Task: estimate the LDA result for rock-salt HgSe (at 1.5 GPa).
Answer: density of states within about 0.2 eV of the Fermi level 0.534 states/eV per atom and mean Fermi velocity 6.867 10⁵ m/s

Q: What does r²SCAN give for Sn2TaZrO6 [R3m]?
A: The formation energy is -2.3 eV/atom.

Task: estimate the PBEsol result for orthorhombic MnSn₂TaO₈ [Cmmm].
Answer: magnetic moment 0.3 μB/atom

Q: What does r²SCAN give for tetragonal KCuBi₂O₂Se₂ [P4̄m2] (on the lattice of AgCuBi2O2Se2)?
A: The hole mass (harmonic mean over directions) is 0.667 m_e.

Task: estimate the PET-OMat-S (machine-learned potential) result for rhombohedral HgGa₄As₄S [R3m].
Answer: lowest optical phonon at the zone centre (negative if imaginary) 26.03 cm⁻¹

Task: estimate the TPSS result for triclinic Mg₄Sn₃GeN₈ [P1].
Answer: calculated band gap 1.5 eV

Task: estimate the r²SCAN result for orthorhombic Co₂N [Pbcn].
Answer: density of states within about 0.4 eV of the Fermi level 0.939 states/eV per atom

Task: estimate the HSE06 result for cubic CsMgF₃ [Pm3̄m] (started as Pm-3m).
Answer: calculated band gap 9.0 eV

Task: estimate the WC result for rhombohedral LaCdPTe [R3̄m] (remark: doubtful: it includes the strain energy of another functional's geometry).
Answer: formation energy -0.8 eV/atom

Task: estimate the r²SCAN result for orthorhombic TiNb₆In [Amm2] (at 3 GPa).
Answer: lattice constant a 3.353 Å, lattice constant b 9.242 Å, lattice constant c 9.260 Å, density 8.335 g/cm³, mean distance to the nearest neighbour 2.803 Å and shortest distance from Ti to its first shell of neighbours 2.750 Å

Q: What does PBEsol give for Ta3NbO10 [Cm]?
A: The calculated band gap is 1.9 eV.

Task: estimate the r²SCAN+rVV10 result for orthorhombic W₃C [Pnma].
Answer: formation energy 0.2 eV/atom

Q: What does PBEsol give for Nb4Al3 [I4/mmm]?
A: The calculated band gap is 0.0 eV.

Task: estimate the PET-OMat-S (machine-learned potential) result for tetragonal LaNi₂GeSb [P4/nmm] (remark: without LO-TO splitting).
Answer: highest zone-center phonon 237 cm-1

Q: What does r²SCAN give for monoclinic Cu₂ZnSnSe₂Te₂ [C2] (remark: doubtful: the gap is so narrow that the bands may be crossed or inverted)?
A: The calculated band gap is 0.1 eV.

Task: estimate the r²SCAN result for orthorhombic BaHfSe₃ [Amm2].
Answer: hole mass (harmonic mean over directions) 0.483 m_e and median energy of the optical transitions 3.579 eV